Simulation summary

Task: estimate the r²SCAN result for an In atom (neighbours O at 2.04, 2.09, 2.12, 2.17 and 2.22 Å; H at 2.45 Å; nearest metal Zn at 2.91 Å; 2.45 Å from the defect) at interstitial H (charge 0; as H on metal; nearest metals Zn at 1.7 Å, In at 2.4 Å, Ga at 2.5 Å, Ga at 2.6 Å and In at 3.0 Å) in amorphous InGaZnO4 (cooled at 3 K/ps) (remark: a learned potential made the glass; this form is never the stable one in HSE06).
Answer: net s spin on the atom (in its PAW sphere) -0.004 electrons, net p spin on the atom (in its PAW sphere) -0.005 electrons and net d spin on the atom (in its PAW sphere) 0.001 electrons